Computed values

[PET-OMat-S (machine-learned potential)] VNb3Se6 (P6_322, no. 182), +2.25% uniaxial strain along [1-100], other dimensions held: strain energy = 4.826 meV per atom, applied uniaxial stress (σ > 0 for tension) = 3.315 GPa
[PET-OMAD-S (machine-learned potential)] Sc2O2S (scandium oxysulfide) (P6_3/mmc, no. 194), +0.5% uniaxial strain along [1-100]: strain energy = 0.166 meV per atom, applied uniaxial stress (σ > 0 for tension) = 0.806 GPa
[LDA] HgCs2F4 (I4/mmm, no. 139), -1.5% biaxial strain in the (001) plane: strain energy = 1.879 meV per atom, average of the two in-plane principal stresses (tension taken as positive) = -1.001 GPa
[non-SCC DFTB (tight binding)] SiO2 (P6422), -1.2% uniaxial strain along [1-100]: strain energy = 0.715 meV per atom, applied uniaxial stress (σ > 0 for tension) = -1.453 GPa
[PBEsol+D3(BJ)] BiBaO2Br (I4mm, no. 107), -2% uniaxial strain along [110]: strain energy = 3.075 meV per atom, applied uniaxial stress (σ > 0 for tension) = -2.325 GPa
[BLYP] CrMo7N8 (P3m1, no. 156), +3.6% biaxial strain in the (0001) plane: strain energy = 35.39 meV per atom, average of the two in-plane principal stresses (tension taken as positive) = 13.84 GPa
[PET-MAD-S 1.6 (machine-learned potential)] Cd2SSe (P3m1, no. 156), +0.5% uniaxial strain along [11-20]: strain energy = 0.077 meV per atom, applied uniaxial stress (σ > 0 for tension) = 0.211 GPa
[LDA] ZrPtS4 (P2/m), -2% biaxial strain in the (100) plane: strain energy = 7.604 meV per atom, average of the two in-plane principal stresses (tension taken as positive) = -3.343 GPa
[PET-OMat-S (machine-learned potential)] Ag3Li (P6_3/mmc, no. 194), +3% biaxial strain in the (0001) plane: strain energy = 9.530 meV per atom, average of the two in-plane principal stresses (tension taken as positive) = 2.801 GPa
[PET-OMAD-S (machine-learned potential)] Al3PAsSb (P3m1, no. 156), +2.25% shear strain between [0001] and [11-20]: strain energy = 1.130 meV per atom, tangential stress = 0.669 GPa
[PBEsol] NiGe2 (nickel digermanide) (Cmce, no. 64), -1% biaxial strain in the (001) plane (remark: doubtful): strain energy = 2.488 meV per atom
[PET-OMat-S (machine-learned potential)] AlGa5P3As3 (Cm, no. 8), -2% uniaxial strain along [100]: strain energy = 2.284 meV per atom, applied uniaxial stress (σ > 0 for tension) = -1.609 GPa
[SevenNet-0 (machine-learned potential)] Ta2ZrC3 (P2_1/m, no. 11), +0.5% uniaxial strain along [001]: strain energy = 0.235 meV per atom, applied uniaxial stress (σ > 0 for tension) = 1.276 GPa
[LDA] Ga2TeSe (R3m, no. 160), +1% biaxial strain in the (0001) plane: strain energy = 1.496 meV per atom, average of the two in-plane principal stresses (tension taken as positive) = 0.900 GPa
[MACE-MPA-0 (machine-learned potential)] Al3AuCo (P3m1, no. 156), +2% uniaxial strain along [0001]: strain energy = 3.754 meV per atom, applied uniaxial stress (σ > 0 for tension) = 3.791 GPa
[rigid-ion Morse (force field)] SnTiSr2O6 (I4/m, no. 87), +1.6% uniaxial strain along [100], other dimensions held (remark: doubtful: this method may have relaxed the cell to another structure than the given one): strain energy = 2.901 meV per atom, applied uniaxial stress (σ > 0 for tension) = 4.464 GPa
[PBE+D3] AlSb (F-43m), +1.5% biaxial strain in the (001) plane: strain energy = 3.342 meV per atom, average of the two in-plane principal stresses (tension taken as positive) = 1.187 GPa
[PBEsol] cesium tin(IV) iodide double perovskite, +1% uniaxial strain along [001]: strain energy = 0.032 meV per atom, applied uniaxial stress (σ > 0 for tension) = 0.051 GPa
[CHGNet 0.3.0 (machine-learned potential)] AlV4C3 MAX phase (P6_3/mmc, no. 194), +3% biaxial strain in the (0001) plane: strain energy = 15.54 meV per atom, average of the two in-plane principal stresses (tension taken as positive) = 7.951 GPa
[SevenNet-l3i5+D3(BJ) (machine-learned potential)] MoW3S2Se6, sheet, +1% biaxial strain in its plane: strain energy = 2.771 meV per atom, mean in-plane 2D stress (positive = tensile) = 1.414 N/m
[r²SCAN] NbTaLu2O8 (Immm, no. 71), +2.4% uniaxial strain along [001], other dimensions held: strain energy = 6.402 meV per atom, applied uniaxial stress (σ > 0 for tension) = 7.089 GPa
[PBE] AlInO3 (R3c, no. 161), +3% biaxial strain in the (0001) plane: strain energy = 23.90 meV per atom, average of the two in-plane principal stresses (tension taken as positive) = 11.91 GPa
[PBEsol] PbSi5C6 (P3m1, no. 156), -0.8% biaxial strain in the (10-10) plane: strain energy = 2.399 meV per atom, average of the two in-plane principal stresses (tension taken as positive) = -3.947 GPa
[LDA] Cd2Sb2Te5 (P-3m1, no. 164), +0.75% uniaxial strain along [11-20]: strain energy = 0.172 meV per atom, applied uniaxial stress (σ > 0 for tension) = 0.337 GPa